Task: estimate the HSE06 result for monoclinic Al₂Ga₂NP₃ (Cm) (-1% biaxial strain in the (100) plane).
Answer: maximum first-shell Al–neighbour separation r_max 2.056 Å and lattice strain Δd/d_0 of the (100) planes 0.461 %

Q: What does PBEsol give for Fe14AlSn (Cmmm) (-2% biaxial strain in the (010) plane)?
A: The maximum first-shell Al–neighbour separation r_max is 2.850 Å and the lattice strain Δd/d_0 of the (010) planes is 1.245 %.

Task: estimate the r²SCAN result for orthorhombic AlPt₂ (Pnma).
Answer: maximum first-shell Al–neighbour separation r_max 2.905 Å

Task: estimate the r²SCAN result for orthorhombic Al₁₂Ru₃Fe (Amm2) (-0.75% biaxial strain in the (001) plane).
Answer: maximum first-shell Al–neighbour separation r_max 2.559 Å and lattice strain Δd/d_0 of the (001) planes 0.426 %

Task: estimate the r²SCAN result for orthorhombic Al₂Ni₂Pd₂TiHf (Pmn2₁) (+2% biaxial strain in the (001) plane).
Answer: maximum first-shell Al–neighbour separation r_max 3.169 Å and lattice strain Δd/d_0 of the (001) planes -2.453 %

Q: What does r²SCAN give for orthorhombic AlAg₂ (Cmmm) (+1% uniaxial strain along [010])?
A: The maximum first-shell Al–neighbour separation r_max is 3.000 Å and the average lateral strain is -0.433 %.

Q: What does r²SCAN give for TiNiAl6 (C2) (-0.8% uniaxial strain along [100])?
A: The maximum first-shell Al–neighbour separation r_max is 2.858 Å and the average lateral strain is 0.203 %.

Task: estimate the r²SCAN result for monoclinic AlGaZn₂ (C2/m) (+1.2% biaxial strain in the (001) plane).
Answer: maximum first-shell Al–neighbour separation r_max 2.848 Å and lattice strain Δd/d_0 of the (001) planes -1.739 %

Q: What does r²SCAN give for orthorhombic GaAlIn₂Sc₈ (Imm2)?
A: The maximum first-shell Al–neighbour separation r_max is 3.194 Å.

Q: What does PBEsol give for orthorhombic Al₂CoPd₆ (Fmmm) (+2% biaxial strain in the (001) plane)?
A: The maximum first-shell Al–neighbour separation r_max is 2.968 Å and the lattice strain Δd/d_0 of the (001) planes is -2.612 %.

Task: estimate the r²SCAN result for orthorhombic Al₂Cr₃B₂ (Cmmm) (remark: not the ground state).
Answer: maximum first-shell Al–neighbour separation r_max 2.258 Å

Q: What does r²SCAN give for Ag2CuAl5 (Cmmm) (-1.5% biaxial strain in the (010) plane)?
A: The maximum first-shell Al–neighbour separation r_max is 2.876 Å and the lattice strain Δd/d_0 of the (010) planes is 1.029 %.

Q: What does r²SCAN give for orthorhombic AlLa₂Si (Amm2)?
A: The maximum first-shell Al–neighbour separation r_max is 2.631 Å.

Q: What does PBEsol give for InAl3N4 (Pm) (+2% biaxial strain in the (001) plane)?
A: The maximum first-shell Al–neighbour separation r_max is 1.974 Å and the lattice strain Δd/d_0 of the (001) planes is -1.362 %.

Task: estimate the r²SCAN result for Zr3Rh2PdAlIn2 (Amm2) (+1% biaxial strain in the (001) plane).
Answer: maximum first-shell Al–neighbour separation r_max 3.134 Å and lattice strain Δd/d_0 of the (001) planes -0.901 %

Task: estimate the r²SCAN result for monoclinic SnAlPd₂ (P2₁/c) (-0.8% uniaxial strain along [001]).
Answer: maximum first-shell Al–neighbour separation r_max 3.060 Å and average lateral strain 0.310 %